Simulation summary

Q: What does r2SCAN+D4 give for fcc Cu?
A: The magnetization M is 0.00 μB/atom.